Simulation summary

Crystal & System & Functional & Remark & Core-level Al 2p3/2 binding-energy shift (relative to Al bonded to Cl in gaseous aluminium monochloride) [eV] \\
\hline
hydroxyl-terminated α-Al2O3(0001) at a bridging OH coverage of 15.3 nm⁻² & Al atom (bonded to Cl, and to O of the surface) of intact adsorbed AlCl, coverage 0.73 per nm² & PBEsol ΔSCF on r2SCAN+rVV10 geometries & not checked against measurements; partly dissociated, with a bond stretched by over 18% & -4.41 \\